Calculated properties

| Crystal | System | Theory | Remark | Result |
|---|---|---|---|---|
| SiCl2 on clean Ir(111) | molecular adsorption, coverage 0.98 nm⁻² | r2SCAN+rVV10 | a lower site may have been missed; at best metastable, as a reacted form is lower in r2SCAN+rVV10 | shortest Si_ads–Ir_surf bond distance 2.30 angstrom; shortest Cl_ads–Ir_surf bond distance 2.55 angstrom; largest change in silicon-chlorine bond length on adsorption 0.086 angstrom |
| surface-bound SiFCH3 on IrSi (011) in the b < a < c axis setting, Si-terminated | - | rev-vdW-DF2 | - | smallest bond length between Si of the adsorbate and Ir of the surface 2.34 angstrom; length of the C–H bond in the adsorbed state 1.10 angstrom; length of the C–Si bond in the adsorbed state 1.87 angstrom; length of the Si–F bond in the adsorbed state 1.62 angstrom |